Simulation summary

Within BEEF-vdW, Y4CuSeS2 [P2/m] is found to have a density of states within about 0.4 eV of the Fermi level of 0.541 states/eV per atom.

Within GGA-PBEsol, neutral antisite Ga on the S sublattice (Ga_{S}) (5-fold site) in rhombohedral Ag3GaBi3S8 [R-3m] (30-atom supercell) is found to have a density of states within about 0.4 eV of the Fermi level of 0.173 states/eV per atom.

A neutral vacant La site (Va_{La}) in hexagonal BaLaTe2 [P63/mmc] (32-atom supercell) was studied in r2SCAN-L, where its density of states within about 0.4 eV of the Fermi level equals 0.462 states/eV per atom.

Neutral antisite In on the Sb sublattice (In_{Sb}) (site 2 of 4) in rhombohedral InGa4PSb4 [R3m] (30-atom supercell) was studied in HISS, where its density of states within about 0.4 eV of the Fermi level equals 0.178 states/eV per atom.

Within r2SCAN+SOC, trigonal Hf6CN2 [P-31m] is found to have a density of states within about 0.4 eV of the Fermi level of 0.643 states/eV per atom.

A substitutional Hf impurity at the Ti site (Hf_{Ti}) (site 1 of 3) in rhombohedral Ti4Ni3 [R-3] (substituted fraction x = 1/16) was studied in HSE06, where its density of states within about 0.4 eV of the Fermi level equals 0.721 states/eV per atom.

Within optB88-vdW, a neutral vacant Ge site (Va_{Ge}) (site 1 of 2) in hexagonal dinickel germanide (Ni2Ge) [P-62m] (27-atom supercell) is found to have a density of states within about 0.4 eV of the Fermi level of 0.732 states/eV per atom.

Pd substituting for Ni in BaNi2Cu3 [Cmcm] (1 in 8) was studied in vdW-DF-cx, where its density of states within about 0.4 eV of the Fermi level equals 0.725 states/eV per atom.

Within GGA-PBEsol, a substitutional Ge impurity at the Ga site (Ge_{Ga}) in trigonal Sr3TaGa2O9 [P-3m1] (substituted fraction x = 1/4) is found to have a density of states within about 0.4 eV of the Fermi level of 0.331 states/eV per atom.

A neutral Bi vacancy in Sc8Bi3AsTe4 [R-3m] (32-atom cell) was studied in r²SCAN, where its density of states within about 0.4 eV of the Fermi level equals 0.606 states/eV per atom.

Within GGA-PBEsol, a substitutional Pt impurity at the Ni site (Pt_{Ni}) (4-fold site) in orthorhombic Y2Ni3MnGe4 [C222] (substituted fraction x = 1/9) (remark: not the ground state) is found to have a density of states within about 0.4 eV of the Fermi level of 0.534 states/eV per atom, a spin polarisation near the Fermi level of -1.74 %, a net spin moment of the cell of 7.458 μB and a largest spin moment on one atom of 2.660 μB.

Within LDA, trigonal CoRe2O8 [P-3] is found to have a density of states within about 0.4 eV of the Fermi level of 0.320 states/eV per atom, a spin polarisation near the Fermi level of -98.71 % and a largest spin moment on one atom of 2.523 μB.